Simulation summary

Q: What does r2SCAN+rVV10 give for wurtzite AlN alloyed with Zn and W at 6.25% and 2.08% of the cation sites, respectively (unstressed, disorder represented by a single Al₄₄Zn₃WN₄₈ quasirandom cell)?
A: The density is 3.676 g/cm³, the effective polar phonon frequency (perpendicular to c) is 653 cm-1 and the effective polar phonon frequency (along c) is 586 cm-1.

Q: What does HSE06 on r2SCAN geometries give for a Ga atom (bonded to 4 O; 3.93 Å from the defect) at an O vacancy holding two H (charge 0; as two H on metals; the missing O was bonded to 2 Ga and 1 Zn; nearest metals Ga at 1.8 Å, Zn at 2.0 Å, Zn at 2.5 Å, Zn at 2.6 Å and Zn at 3.5 Å) in amorphous ternary oxide containing gallium and zinc in a mole ratio of 1 to 2 (remark: such values missed their lab check; a learned potential made the glass; includes a lasting rearrangement of the glass)?
A: The quadrupole coupling C_Q of ⁷¹Ga is 15.0 MHz.

Task: estimate the PBE0-D3(BJ)/SMD//B3LYP-D4 with no outer waters result for the aqueous conversion of [BiCl(H2O)7]²⁺ (dodecahedral, singlet) to [BiCl(H2O)6]²⁺ (pentagonal bipyramidal, singlet) (balanced by liquid water) (remark: not checked against measurements).
Answer: standard Gibbs energy change at 25 °C 9.2 kJ/mol

Q: What does DFT-LDA give for AlN in the flat-layer P6_3/mmc-type hexagonal structure (planarity imposed), 16.7% of cation sites occupied by Gd (lattice-matched in plane to wurtzite (0001), biaxially strained by 0%, one SQS supercell (Al₄₀Gd₈N₄₈)) (remark: not checked against measurements)?
A: The lattice constant a is 3.208 Å and the lattice constant c is 4.660 Å.

Task: estimate the r2SCAN meta-GGA result for tetragonal (P42/nmc) ZrO2 with Mn on 9.38% of the cation sites and compensating vacancies on 4.69% of the O sites (stress-free, one quasi-random Zr29Mn3O61 cell) (remark: not checked against measurements; an electronic state is unsure).
Answer: shortest edge of the pseudocubic cell 5.093 Å, middle edge of the pseudocubic cell 5.096 Å and longest edge of the pseudocubic cell 5.163 Å

Q: What does HSE06 ΔSCF on r2SCAN+rVV10 geometries give for a surface O atom (bonded to Si, and to Hf of the adsorbate; 0.4 Å below the adsorbate-free surface's top heavy atom; one of 2 alike) beside the adsorbed product of the step (O)2Hf(NEtMe)2* + H2O → (O)2Hf(NEtMe)(OH)* + HNEtMe (earlier: Hf(NEtMe)4 binds at O-H and loses NEtMe as HNEtMe, then the grafted group loses NEtMe as HNEtMe to another O-H) on a-SiO₂ with OH coverage of 4.1 nm⁻² (θ = 0.69 nm⁻²) (remark: its lab check passed, but had no case like this; one small patch, and a learned potential made the glass; the surface is metastable, as it has a lower form; the product may have lower forms)?
A: The core-level O 1s binding energy (from the vacuum level of the adsorbate-free surface, calibrated to one measured line) is 536.99 eV and the core-level O 1s binding-energy shift (relative to the substrate's own line) is -1.18 eV.

Q: What does r2SCAN meta-GGA give for an O atom (bonded to 2 In and 2 Zn; 2.60 Å from the defect) at an O vacancy holding one H (charge -1; as H on metal; the missing O was bonded to 3 In and 1 Zn; nearest metals Zn at 1.6 Å, In at 2.0 Å, In at 2.3 Å, In at 2.5 Å and Ga at 3.6 Å) in InGaZnO₄ in the amorphous state (remark: not checked against measurements; a learned potential made the glass; metals trap two of the electrons, and in HSE06 such forms are almost never as stable as charge +1; without the cell's charged background, about 0.2 eV higher per unit of positive charge; with the core hole its sign may differ)?
A: The initial-state O 1s binding-energy shift (relative to its element's mean in the defect-free film) is 0.22 eV and the initial-state O 1s binding-energy shift (relative to the same atom without the defect) is -0.14 eV.

Task: estimate the HSE06 hybrid DFT result for interstitial H in 3C-SiC (F-43m) (3C polytype, charge 0, spin 1/2, about Cs symmetry) (remark: this charge is never the stable one; the cell is far too small for this state).
Answer: net spin on all the C atoms 0.22 electrons, net spin on all the H atoms 0.02 electrons and net spin on all the Si atoms 0.77 electrons

Task: estimate the HSE06 ΔSCF on r2SCAN geometries result for a silicon-on-nitrogen antisite defect next to an interstitial oxygen atom in β-Si₃N₄ (P6₃/m) (charge -1, on the N site with 3 Si at 1.73 to 1.74 Å, atom: Si with 1 O at 1.64 Å and 3 Si at 2.13 to 2.14 Å, part of the defect) (remark: such values missed their lab check; the frozen core may make Si's shifts 10 to 20% too large).
Answer: core-level Si 2p binding-energy shift (relative to the perfect crystal) -4.11 eV

Q: What does HISS give for a vacancy on the silicon sublattice in hafnon (HfSiO₄) (net spin moment: 2 μB for charge -2, 1 μB for charge -3) (remark: one charge is never the lowest (negative U); the spin is unsure; this method missed its lab check)?
A: The transition level above valence band (-2/-3) is 3.48 eV and the transition level below conduction band (-2/-3) is 4.73 eV.

Task: estimate the transition-state theory on rev-vdW-DF2//r2SCAN+rVV10 result for HfCl4 adsorbed on a full inhibitor layer of pyrrole (bound by pyrrole + OH* → C4H4N* + H2O; 3.3 per nm²), less one molecule per cell, on amorphous HfO₂ with 6.7×10¹⁴ OH/cm² (1.19 nm² surface unit cell) (remark: not checked against measurements; one patch of a glass that a learned potential made; with estimated vibrations).
Answer: Arrhenius activation energy of molecular desorption (250 °C) 1.83 eV, log10 of the rate constant of molecular desorption in s⁻¹ (150 °C) -4.4, log10 of the rate constant of molecular desorption in s⁻¹ (250 °C) -0.2 and log10 of the rate constant of molecular desorption in s⁻¹ (350 °C) 2.6

Q: What does HSE06-D3//r2SCAN+rVV10 give for Ta(NMe2)5 adsorbed on fluorinated monoclinic ZrO2(-111), with 18.0 F per nm² (molecularly adsorbed at 0.75 per nm²) (remark: not checked against measurements; the surface is metastable, as it has a lower form; a bond of the surface opens)?
A: The adsorption energy (negative if bound) is -1.88 eV.